Simulation summary

MnSeF [No. 156] was studied in rVV10, where its formation energy equals -1.22 eV/atom.
Sc3InO6 [No. 8] was studied in r²SCAN, where its formation energy equals -3.30 eV/atom.
OsCs2Cl5Br [No. 107] was studied in SevenNet-l3i5 (machine-learned potential), where its formation energy equals -1.22 eV/atom.
Within r²SCAN, ZnCoLa [No. 189] is found to have a formation energy of -0.05 eV/atom.
Within r²SCAN+SOC, GaHf5 [No. 65] (remark: doubtful: it includes the strain energy of another functional's geometry) is found to have a formation energy of -0.13 eV/atom.
Within r²SCAN+SOC, MgCd3STe3 [R3m] (remark: doubtful: it includes the strain energy of another functional's geometry) is found to have a formation energy of -0.71 eV/atom.
MgYPd4SnPb [C2/m] was studied in r²SCAN, where its formation energy equals -0.68 eV/atom.
BaMgAu2Zn [I-4m2] was studied in PET-OMAD-S (machine-learned potential), where its formation energy equals -0.52 eV/atom.